Computed values

zinc blende GaN with Mg on 12.5% of the cation sites and Ge on 12.5% of the cation sites, stress-free, one quasi-random Ga36Mg6Ge6N48 cell | DFT (LDA) (remark: not checked against measurements) | total energy difference with respect to the wurtzite phase: -12.8 meV per formula unit
zb-AlN with 4.17% As on the anion sublattice, stress-free, Al48N46As2 cell | HSE06 on r²SCAN+rVV10 geometries (remark: not checked against measurements) | total energy difference with respect to the wurtzite phase: 58.6 meV per formula unit
Sr/Sn co-doped rocksalt AlN with 8.33% Sr and 8.33% Sn on the cation sites, stress-free, one quasi-random Al40Sr4Sn4N48 cell | HSE06 on r²SCAN+rVV10 geometries (remark: the same calculation in r2SCAN+rVV10 missed its lab check) | total energy difference with respect to the wurtzite phase: 439.4 meV per formula unit
Ca/Si co-doped rocksalt Al0.67Sc0.33N with 2.08% Ca and 2.08% Si on the cation sites, stress-free, one quasi-random Al30Sc16SiCaN48 cell | DFT (r2SCAN) (remark: the same calculation in r2SCAN+rVV10 missed its lab check) | total energy difference with respect to the wurtzite phase: 172.1 meV per formula unit
Na/Y co-doped rocksalt ZnO with 4.17% Na and 4.17% Y on the cation sites, stress-free, one quasi-random Zn44Na2Y2O48 cell | DFT (LDA) (remark: the same calculation in r2SCAN+rVV10 missed its lab check) | total energy difference with respect to the wurtzite phase: 155.6 meV per formula unit
Ca-Ge codoped zincblende AlN with 25% and 25% of the cations replaced, respectively, stress-free, one quasi-random Al24Ca12Ge12N48 cell | DFT (LDA) (remark: not checked against measurements) | total energy difference with respect to the wurtzite phase: 92.6 meV per formula unit
rock-salt ZnO with 8.33% Sc substitution and 4.17% compensating cation vacancies (both per cation site), stress-free, one quasi-random Zn42Sc4O48 cell | DFT (r2SCAN) (remark: the same calculation in r2SCAN+rVV10 missed its lab check) | total energy difference with respect to the wurtzite phase: 108.5 meV per formula unit
Ga-Lu codoped zincblende AlN with 16.7% and 16.7% of the cations replaced, respectively, stress-free, one quasi-random Al32Ga8Lu8N48 cell | DFT-PBEsol (remark: not checked against measurements) | total energy difference with respect to the wurtzite phase: 48.8 meV per formula unit
layered hexagonal (held flat) GaN with Zn on 25% of the cation sites and Ge on 25% of the cation sites, stress-free, one quasi-random Ga24Zn12Ge12N48 cell | HSE06 on r²SCAN+rVV10 geometries (remark: not checked against measurements) | total energy difference with respect to the wurtzite phase: 461.4 meV per formula unit
cadmium-doped ZnS, hexagonal BN-like polymorph with planarity enforced, 41.7% cation-site doping, stress-free, one quasi-random Zn28Cd20S48 cell | HSE06 on r²SCAN+rVV10 geometries (remark: not checked against measurements) | total energy difference with respect to the wurtzite phase: 279.2 meV per formula unit
Ca-Ge codoped zincblende GaN with 4.17% and 4.17% of the cations replaced, respectively, stress-free, one quasi-random Ga44Ca2Ge2N48 cell | HSE06 on r²SCAN+rVV10 geometries (remark: not checked against measurements) | total energy difference with respect to the wurtzite phase: 33.5 meV per formula unit
Li-Ti codoped zincblende GaN with 8.33% and 16.7% of the cations replaced, respectively, stress-free, one quasi-random Ga36Ti8Li4N48 cell | DFT (r2SCAN) (remark: not checked against measurements) | total energy difference with respect to the wurtzite phase: 60.8 meV per formula unit
(Ca, Hf) co-doped layered hexagonal Al0.67Sc0.33N with 4.17% Ca and 4.17% Hf on the cation sites, layers held flat, stress-free, one quasi-random Al28Sc16Hf2Ca2N48 cell | DFT-PBEsol (remark: not checked against measurements) | total energy difference with respect to the wurtzite phase: 26.9 meV per formula unit
B3-type Zn0.67Mg0.33O with Sr at 16.7% cation-site occupancy, stress-free, one quasi-random Zn24Mg16Sr8O48 cell | DFT (r2SCAN) (remark: not checked against measurements) | total energy difference with respect to the wurtzite phase: 32.6 meV per formula unit
B3-type AlN with Dy at 25% cation-site occupancy, stress-free, one quasi-random Al36Dy12N48 cell | r²SCAN+rVV10 (remark: not checked against measurements) | total energy difference with respect to the wurtzite phase: 110.7 meV per formula unit
Zn/Mo co-doped rocksalt AlN with 25% Zn and 8.33% Mo on the cation sites, stress-free, one quasi-random Al32Zn12Mo4N48 cell | HSE06 on r²SCAN+rVV10 geometries (remark: the same calculation in r2SCAN+rVV10 missed its lab check; an electronic state is unsure; a structure has almost no gap, so the k-mesh may be too coarse) | total energy difference with respect to the wurtzite phase: 320.5 meV per formula unit
Li/Si co-doped rocksalt GaN with 4.17% Li and 8.33% Si on the cation sites, stress-free, one quasi-random Ga42Si4Li2N48 cell | r²SCAN+rVV10 (remark: this method missed its lab check) | total energy difference with respect to the wurtzite phase: 824.9 meV per formula unit
layered hexagonal (held flat) GaN with Mg on 12.5% of the cation sites and Sn on 12.5% of the cation sites, stress-free, one quasi-random Ga36Mg6Sn6N48 cell | DFT (LDA) (remark: not checked against measurements) | total energy difference with respect to the wurtzite phase: 362.9 meV per formula unit
zinc blende Al0.75Sc0.25N with Mg on 8.33% of the cation sites and Si on 8.33% of the cation sites, stress-free, one quasi-random Al28Sc12Si4Mg4N48 cell | HSE06 on r²SCAN+rVV10 geometries (remark: not checked against measurements) | total energy difference with respect to the wurtzite phase: 116.0 meV per formula unit
(Zn, Zr) co-doped layered hexagonal Al0.75Sc0.25N with 8.33% Zn and 8.33% Zr on the cation sites, layers held flat, stress-free, one quasi-random Al28Sc12Zr4Zn4N48 cell | DFT (LDA) (remark: not checked against measurements) | total energy difference with respect to the wurtzite phase: 40.2 meV per formula unit
layered hexagonal (held flat) AlN with Mg on 25% of the cation sites and Zr on 25% of the cation sites, with the dopants filling whole columns along c, stress-free, Al24Mg12Zr12N48 cell | r²SCAN+rVV10 (remark: not checked against measurements) | total energy difference with respect to the wurtzite phase: 65.9 meV per formula unit
Na-Y codoped zincblende ZnO with 8.33% and 8.33% of the cations replaced, respectively, stress-free, one quasi-random Zn40Na4Y4O48 cell | HSE06 on r²SCAN+rVV10 geometries (remark: not checked against measurements) | total energy difference with respect to the wurtzite phase: 25.1 meV per formula unit
layered hexagonal (held flat) AlN with Sr on 8.33% of the cation sites and Ge on 8.33% of the cation sites, stress-free, one quasi-random Al40Sr4Ge4N48 cell | DFT (r2SCAN) (remark: not checked against measurements) | total energy difference with respect to the wurtzite phase: 331.5 meV per formula unit
rock salt AlN with Li on 12.5% of the cation sites and Hf on 25% of the cation sites, stress-free, one quasi-random Al30Hf12Li6N48 cell | DFT (r2SCAN) (remark: the same calculation in r2SCAN+rVV10 missed its lab check) | total energy difference with respect to the wurtzite phase: 110.1 meV per formula unit